When CaCuAs (P4/nmm) is calculated with DFT-LDA, the volume is 18.2 Å³ per atom.